Computed values

When the reaction Hf(NO3)4 → HfN4O12* (with its ring open) at a full inhibitor layer of butanethiol (bound by BuSH → C4H9S* + ½ H2; 6.1 per nm²) on bare Cu(111) (1.48 nm² cell) is calculated with r2SCAN+rVV10 (remark: a surface atom is drawn up, over an unknown barrier; an unconfirmed saddle), the N–O distance of the forming or breaking bond in the activated complex is 2.03 Å, the N–Cu distance of the forming or breaking bond in the activated complex is 2.75 Å and the O–Cu distance of the forming or breaking bond in the activated complex is 3.63 Å.